Computed values

ZrIr (space group No. 63) by DFT (r2SCAN) -> magnetic moment per atom 0.0 μB/atom
thallium gallium diselenide (TlGaSe2) (space group No. 140) by r²SCAN+rVV10 -> magnetic moment per atom 0.0 μB/atom
δ-AuSn (space group No. 194) by the bands' velocities (r²SCAN, with PBEsol's spin-orbit correction) -> plasma frequency (r2SCAN, with any SOC correction) 7.13 eV
Sn3WO6 (space group No. 15) by hybrid DFT (HSE06) -> calculated minimum direct band gap 2.66 eV